| crystal | symmetry | system | functional | remark | result |
|---|---|---|---|---|---|
| Nb3GaC2 | P63/mmc | - | PET-OMAD-S (machine-learned potential) | - | VRH shear modulus G 106.0 GPa; Hill Young's modulus EH 267.8 GPa; single-crystal elastic constant C11 307.6 GPa; single-crystal elastic constant C12 102.3 GPa; single-crystal elastic constant C13 145.6 GPa; single-crystal elastic constant C33 296.2 GPa |
| MnVRh₁₀ | Imm2, No. 44 | - | SevenNet-0 (machine-learned potential) | not the ground state | VRH shear modulus G 52.96 GPa; Hill Young's modulus EH 146.9 GPa; Voigt-Reuss-Hill Poisson ratio ν_VRH 0.387; longitudinal sound speed in the polycrystalline material 5.062 km/s; shear sound speed (polycrystalline) 2.176 km/s; elastic Debye temperature θD 303.4 K |
| NaCd2InSe4 | I-42m | on the lattice of AgCd2InSe4 | GGA-PBEsol | - | VRH shear modulus G 7.39 GPa; Hill Young's modulus EH 21.16 GPa; single-crystal elastic constant C11 56.69 GPa; single-crystal elastic constant C12 49.40 GPa; single-crystal elastic constant C13 47.93 GPa |
| Nb₁₀Pb₇ | P3̄1m, No. 162 | - | PET-MAD-S 1.6 (machine-learned potential) | - | VRH shear modulus G 53.82 GPa; Hill Young's modulus EH 139.1 GPa; single-crystal elastic constant C11 189.3 GPa; single-crystal elastic constant C12 88.88 GPa; single-crystal elastic constant C13 73.48 GPa; single-crystal elastic constant C33 158.6 GPa |
| Fe5B2Ga | I4/mcm | - | SevenNet-l3i5 (machine-learned potential) | - | VRH shear modulus G 62.71 GPa; Hill Young's modulus EH 164.4 GPa; single-crystal elastic constant C11 217.1 GPa; single-crystal elastic constant C12 111.5 GPa; single-crystal elastic constant C13 111.1 GPa; single-crystal elastic constant C33 199.9 GPa |
| KLaO2 | P63/mmc | at 10 GPa | PET-OMat-S (machine-learned potential) | - | VRH shear modulus G 43.95 GPa; Hill Young's modulus EH 115.3 GPa; single-crystal elastic constant C11 193.9 GPa; single-crystal elastic constant C12 85.43 GPa; single-crystal elastic constant C13 61.48 GPa; single-crystal elastic constant C33 136.2 GPa |
| ordered Ta₀.₅Nb₀.₅Co₂ | F4̄3m, No. 216 | - | MACE-MPA-0 (machine-learned potential) | - | VRH shear modulus G 77.15 GPa; Hill Young's modulus EH 209.1 GPa; single-crystal elastic constant C11 331.0 GPa; single-crystal elastic constant C12 195.2 GPa; single-crystal elastic constant C44 84.03 GPa; Voigt-Reuss-Hill Poisson ratio ν_VRH 0.355 |
| BaZn₂O₃ | Immm, No. 71 | same cell size and shape as SrZn₂O₃ | GGA-PBEsol | - | VRH shear modulus G 67.66 GPa; Hill Young's modulus EH 178.3 GPa; Voigt-Reuss-Hill Poisson ratio ν_VRH 0.318; longitudinal sound speed in the polycrystalline material 5.963 km/s; shear sound speed (polycrystalline) 3.081 km/s |